First-principles data

RPBE ΔSCF on r2SCAN+rVV10 geometries gives a surface Mo atom (bonded to O, H and 10 Mo; 1.2 Å below the adsorbate-free surface's top heavy atom) beside reacted Ta(NMe2)5 (split into C8H24N4Ta (on Mo and O) and C2H6N (on Mo)) on Mo(110)-(2×1) with 0.5 ML of O in threefold hollow sites (coverage 0.89 × 10¹⁴ cm⁻²) (remark: its lab check passed, but had no case like this; other products may be lower) a core-level Mo 3d5/2 binding energy (from the Fermi level, calibrated to one measured line) of 227.87 eV and a core-level Mo 3d5/2 binding-energy shift (relative to the substrate's own line) of -0.03 eV. HSE06 ΔSCF on r2SCAN+rVV10 geometries predicts that a Mo atom (bonded to O and 4 Cl, and to O of the surface) of intact adsorbed MoOCl4 on (0001) face of low quartz (α-SiO2), terminated by geminal silanols at 9.7 per nm² (coverage 0.70 × 10¹⁴ cm⁻²) (remark: its lab check passed, but had no case like this; its calibration, in a metal, may not carry over; less sure, as electrons probably drifted into a level that the hole pulls down; functionals disagree widely; less sure for a transition metal in a compound) has a core-level Mo 3d5/2 binding energy (from the vacuum level of the adsorbate-free surface, calibrated to one measured line) of 240.00 eV. PBEsol ΔSCF on r2SCAN+rVV10 geometries gives a Mo atom (in ClMoO2; bonded to 2 O and Cl, and to O of the surface) of the adsorbed product of the step O-H* + MoO2Cl2 → O-MoO2Cl* + HCl on Si(100)-(2×1), with one OH and one H on each dimer, and every OH on the same side of the row (coverage 0.85 per nm²) (remark: its lab check passed, but had no case like this; its calibration, in a metal, may not carry over; the product may have lower forms; less sure, as electrons probably drifted into a level that the hole pulls down; functionals disagree widely; less sure for a transition metal in a compound) a core-level Mo 3d5/2 binding energy (from the vacuum level of the adsorbate-free surface, calibrated to one measured line) of 235.70 eV.